WC gives YCu₄Zn₂ in I4/mmm, #139 a calculated band gap of 0.0 eV.
MACE-MPA-0 (machine-learned potential) predicts that BaIrGeO6 in P312 (remark: not the ground state; without LO-TO splitting) has a highest zone-center phonon of 645 cm-1.
HSEsol gives CaNb2O6 in C2/m (+0.5% biaxial strain in the (001) plane) a calculated smallest direct gap of 5.306 eV, an energy relative to the unstrained cell of 0.499 meV/atom and a mean in-plane stress, positive in tension of 1.184 GPa.
SOGGA predicts that ZrGa₂ in Cmcm, #63 has a density of states within about 0.2 eV of the Fermi level of 0.604 states/eV per atom.
HSE06 gives 4H-germanium carbide a calculated band gap of 3.0 eV.
PBEsol predicts that MgCd₃Te₃Se in R3m, #160 has a bulk modulus of 42 GPa.
HSE06 predicts that Na₄H₂O₂BrCl in Pm, #6 has a calculated band gap of 5.0 eV.
rVV10 gives CrAlSe₃ in Cmc2₁, #36 a bulk modulus of 40 GPa.
PBEsol predicts that Al3PAsSb in C222 (remark: doubtful) has a static dielectric constant of 12.
HISS+SOC predicts that Pb₃Zn₂SeTe₄ in R3m, #160 (on the lattice of Hg3Zn2SeTe4) has a calculated band gap of 0.4 eV.
r2SCAN gives In₂GaAs₂P in Cm, #8 (remark: without LO-TO splitting) a highest zone-center phonon of 343 cm-1.
HSE06 predicts that bismuth scandium oxide (BiScO₃) in R3c, #161 (on the lattice of BiGaO3) has a calculated smallest direct gap of 4.122 eV.
sX-LDA predicts that SrPb₂Bi in P4/mmm, #123 (remark: doubtful) has a density of states within about 0.2 eV of the Fermi level of 0.520 states/eV per atom.
PET-OMat-S+D3(BJ) (machine-learned potential) predicts that CdMg2S2Se in R3m has a lowest optical phonon at the zone centre (negative if imaginary) of 42.50 cm⁻¹.
MACE-MPA-0 (machine-learned potential) predicts that V₂CSi in Pmn2₁, #31 has a bulk modulus of 172 GPa.
PET-OMat-S (machine-learned potential) gives Ag₃VTe₄ in P-43m, #215 (-1% biaxial strain in the (110) plane) a lowest optical phonon at the zone centre (negative if imaginary) of 34.47 cm⁻¹.